Simulation summary

1. the reaction CHCHCCHCH* → CHCHCCH* + CH* on Mo(110): optB88-vdW//rev-vdW-DF2 (remark: not checked against measurements) energy of reaction with all species adsorbed separately -0.64 eV
2. the reaction CH3NCH* → CH3NC* + H* on Ru(0001): rev-vdW-DF2 (remark: not checked against measurements) energy of reaction with all species adsorbed separately 0.06 eV
3. amorphous Ga<sub>2</sub>O<sub>3</sub>, O atom (bonded to 3 Ga; 3.98 Å from the defect) at an O vacancy (charge +2; the missing O was bonded to 3 Ga; nearest metals Ga at 2.2 Å, Ga at 2.3 Å, Ga at 2.7 Å, Ga at 3.3 Å and Ga at 3.8 Å): HSE06 on r²SCAN geometries (remark: such values missed their lab check; a learned potential made the glass) ¹⁷O C_Q 4.29 MHz
4. otherwise unpassivated Ge(001)-(2×1), reaction H* + H* → H2(g) (recombinative desorption) at the two atoms of one dimer (Ge-H and Sn-H), in-plane supercell area 2.56 nm²: r²SCAN+rVV10 (remark: the surface rearranged as it relaxed) zero-point correction to the activation barrier -0.08 eV, change in the reaction energy on including ZPE, with the products fully separated -0.11 eV
5. a-InGaZnO<sub>4</sub> (low density, 4.75 g/cc), O atom (bonded to 1 Ga and 2 Zn; 2.62 Å from the defect) at interstitial H (charge -1; as H on metal; nearest metals Zn at 1.6 Å, In at 2.1 Å, Zn at 2.1 Å, Ga at 3.0 Å and In at 3.2 Å): LAK on r²SCAN geometries (remark: such values missed their lab check; a learned potential made the glass; usually not the lowest form at this charge) ¹⁷O C_Q 5.38 MHz
6. van der Waals stack of 4 WSe<sub>2</sub> monolayers arranged as AbA/BcB/CbC/BcB, site letters run upward through the stack, cations lowercase and anions uppercase: optB86b-vdW (remark: not checked against measurements) calculated band gap 1.10 eV
7. OH-terminated α-cristobalite SiO<sub>2</sub>(101) bearing 4.9 single Si–OH groups per square nanometer, Hf atom (in C16H41HfN4; bonded to 4 N, and to O of the surface) of reacted Hf(NEt2)4 (turned into C16H41HfN4 (with H from the slab, on O)), surface coverage 0.61 nm⁻²: r²SCAN+rVV10 (remark: other products may be lower) smallest bond length d(Hf–N) 2.03 angstrom, longest Hf-N bond distance 2.45 angstrom, adsorbate–surface Hf–O bond length 2.12 angstrom, z − z(top heavy atom of the adsorbate-free surface) 2.3 angstrom
8. bare tetragonal SrTiO3(001), TiO2-ended, etch step *TiF2 + HF(g) → *TiF2-F + H (on 1 O) (HF splitting its H-F bond; once the site has reacted with 2 HF), 1.21 nm² cell: r²SCAN+rVV10 (remark: not checked against measurements; other bonds change too; the product isn't quite the equation's; the reference surface relaxed to a lower form) reaction energy referenced to the separated reactants -1.92 eV
9. gas-phase dissociation Ga(MeCp)Me2⁻ → Ga(MeCp)Me⁻ (rearranged) + CH3: ωB97M-V//ωB97X-D3(BJ) (remark: not checked against measurements) ΔE of dissociation at 0 K 1.59 eV
10. rutile (TiO<sub>2</sub>), Mg-on-Ti substitution (Mg<sub>Ti</sub>), charge -1, spin 1/2, about Cs symmetry, nucleus: O with 3 Ti at 1.94 to 1.98 Å, 2.69 Å from the atom with the most spin, mean of 2 alike: r²SCAN on HSE06 geometries (remark: this charge is never the stable one; in a test radical the isotropic part was over 25% off the all-electron value) isotropic part of the ¹⁷O hyperfine tensor -5.02 MHz, axial component of the ¹⁷O hyperfine tensor, (A∥ − A<sub>iso</sub>)/2 -5.15 MHz
11. clean Rh(111), Se atom (bonded to 2 H, and to Rh of the surface) of intact adsorbed H2Se, surface coverage 1.01 nm⁻²: r²SCAN ΔSCF on r²SCAN+rVV10 geometries (remark: its lab check passed, but had no case like this; its calibration, in a metal, may not carry over; at best metastable, as a reacted form is lower) binding energy of the Se 3d5/2 photoemission line (zero at the Fermi level, calibrated using one measured line) 56.14 eV
12. pair of neutral Y and Pd atoms in vacuum, lowest state identified, negative values mean the palladium end is negative: scalar-relativistic r²SCAN dipole moment with the atoms 0.3 Å apart 0.85 D, dipole moment with the atoms 0.35 Å apart 0.34 D, dipole moment with the atoms 0.4 Å apart 1.03 D, dipole moment with the atoms 0.45 Å apart 2.03 D, dipole moment with the atoms 0.5 Å apart -2.30 D, dipole moment with the atoms 0.6 Å apart -4.48 D
13. gas-phase reaction GeCl3(OiPr) → GeCl3(OH) + propene: ωB97M(2)//PBE0-D3(BJ) (remark: not checked against measurements) reaction enthalpy at 298 K 71.0 kJ/mol
14. bixbyite In2O3 [Ia-3], Ni on In's site, in its lowest form at each charge: HSE06 hybrid DFT (remark: the supercell may bias an open shell's anisotropy; not checked against measurements) ΔE<sub>f</sub> (q = -1, E<sub>F</sub> = E<sub>VBM</sub>) at a hydrostatic volume change ΔV/V<sub>0</sub> = -1.5% -79 meV, ΔE<sub>f</sub> (q = -1, E<sub>F</sub> = E<sub>VBM</sub>) at a hydrostatic volume change ΔV/V<sub>0</sub> = +1.5% 71 meV, formation energy shift for q = -1 at E<sub>F</sub> = E<sub>V</sub> under -2% in-plane biaxial strain on (001), energetically preferred orientation -152 meV, formation energy shift for q = -1 at E<sub>F</sub> = E<sub>V</sub> under +2% in-plane biaxial strain on (001), energetically preferred orientation 59 meV, change in defect formation energy at -1% strain under uniaxial stress along [110] for charge state -1, most favorable orientation, Fermi level at the VBM -28 meV, change in defect formation energy at +1% strain under uniaxial stress along [110] for charge state -1, most favorable orientation, Fermi level at the VBM 10 meV
15. amorphous In-Ga-Zn-O (In:Ga:Zn = 1:4:1), O atom (bonded to 2 In and 1 Ga; 3.96 Å from the defect) at an O vacancy (charge 0; the missing O was bonded to 1 In and 2 Ga; nearest metals Ga at 1.3 Å, Ga at 1.6 Å, In at 2.2 Å, In at 3.4 Å and Ga at 3.4 Å): HSE06 on r²SCAN geometries (remark: such values missed their lab check; a learned potential made the glass) ¹⁷O C_Q 4.86 MHz
16. gas-phase reaction Al(CH3)F2 → AlF2 + CH3: a collision-limit estimate on CCSD(T)//PBE0-D3(BJ) with Lindemann falloff (remark: not checked against measurements) lg(k<sub>upper</sub> / s⁻¹) at 300 °C, 100 Pa of N<sub>2</sub> -14.9